Computed values

At the r²SCAN level, sulvanite Cu3NbS4 in P-43m (at 600 K) shows a lattice thermal conductivity of 2.0 W/(m K), an isotopically pure lattice thermal conductivity of 2.0 W/(m K), a lattice thermal conductivity in 100 nm grains of 1.4 W/(m K), a lattice thermal diffusivity of 1.0 mm²/s, an isochoric heat capacity of 1.95 MJ/(m³ K) and a heat capacity weighted anharmonic linewidth percent of frequency of 5.8.